compound & symmetry & system & functional & remark & result \\
\hline
CsRhSe2 & #166 & - & LDA & - & average electron effective mass 0.28 m₀ \\
SrZn2Au2Al2 & R-3m & - & r²SCAN & - & ΔHf -0.41 eV per atom \\
Fe6PtPd & #225 & - & EAM (force field) & - & bulk modulus K 144 GPa \\
Rb2AgF5 & #123 & -1% axial strain in the [100] direction & LDA & - & average volume per atom 16.8 Å³/atom \\
Ti2V2CN3 & #65 & - & r²SCAN & - & lattice parameter along the a axis 5.927 Å; b lattice parameter 8.385 Å; length of lattice vector c 2.965 Å; theoretical density 5.671 g/cm^3; mean nearest-neighbor separation 2.061 Å \\
GeSi2 & #164 & - & PBEsol & - & ΔHf 0.03 eV per atom \\
hcp nickel & #194 & (10-10) plane strained biaxially by -2% & MACE-MPA-0 (machine-learned potential) & - & lowest optical phonon frequency at Γ (imaginary shown as negative) 141.6 cm^-1 \\
Mo2NiCo & P4/mmm & on the lattice of Mo2RhCo & v2-sregTM & - & density of states N(E) averaged over approximately EF ± 0.2 eV 0.774 states/eV per atom; spin polarization P close to the Fermi level 27.82 %; largest on-site spin moment 1.025 Bohr magnetons \\
Ru2Hf2C3 & #12 & under uniaxial strain of +2.25% in the [001] direction, other dimensions fixed & SevenNet-l3i5 (machine-learned potential) & - & energy difference ΔE with respect to the unstrained lattice 4.864 meV per atom; uniaxial normal stress (compression negative) 5.245 GPa \\
Nb2TaW6 & #12 & - & PBEsol & - & bulk modulus K 277 GPa \\
C4H12Cl2PtS2 & #14 & - & rVV10 & - & average volume per atom 11.4 Å³/atom \\
plutonium disilicide (PuSi2) & #191 & - & HSE06 & not the ground state & magnetic moment 1.95 μB per atom \\